Calculated properties

MoOCl₄ + BH₃ → MoH(BH₂O)Cl₄ (addition, gas phase) by r2SCAN-D4//ωB97X-D3(BJ) (remark: not checked against measurements; one step's saddle wasn't found in DFT) => transition-state enthalpy at 298 K (relative to the separated reactants, singlet path, step 1 of 2) -5.1 kJ/mol